Simulation summary

reaction MoH2(EtCp)2* → MoH2(EtCp)* + (EtCp)* on Mo(110) precovered with 9.1 CO per nm², cell cross-section 1.75 nm^2 by r2SCAN+rVV10//rev-vdW-DF2 (remark: the same calculation in rev-vdW-DF2 missed its lab check on clean surfaces' barriers; the barrier may be far too high, as the path may not begin at the reactant's lowest pose; the barrier may be far too high, as the top wasn't joined to the reactant; no saddle, as the path falls straight to the products) => energy of the proposed path's top relative to the gas-phase reactant -2.60 eV